## HfSn3Zr4N2 (Fmmm)
PBEsol results
DOS near EF (about ±0.2 eV): 0.689 states/eV per atom
G_Hill: 52.78 GPa
Young's modulus (Voigt–Reuss–Hill average): 137.6 GPa
Poisson's ratio (Voigt–Reuss–Hill average): 0.303
polycrystalline longitudinal elastic wave velocity vl: 4.793 km/s
speed of sound (shear waves, polycrystal): 2.548 km/s